Calculated properties

CoPt3 [Pm-3m]; r²SCAN; minimum anti-site pair energy 0.56 eV
HgZnGeS₄ [I4̄]; r²SCAN; minimum anti-site pair energy -0.06 eV